DFT results

- Nb3CuAu2Zn6 (Cmmm): LDA (remark: doubtful: it includes the strain energy of another functional's geometry) energy of mixing from NbCuZn2 and NbAuZn2 in the P4/mmm structure -4.998 meV/atom